With M08-HX, we obtain for RbLiTe (P4/nmm) a calculated bandgap of 4.7 eV.

With HSE06, we obtain for GaAl3N3P (Amm2) a calculated bandgap of 0.3 eV.

With PBEsol+DMFT, we obtain for Mo2InGaO8 (Imm2) a calculated bandgap of 0.0 eV.

With HSE06, we obtain for PtIr3Ge2Si2 (Amm2) a calculated bandgap of 0.0 eV.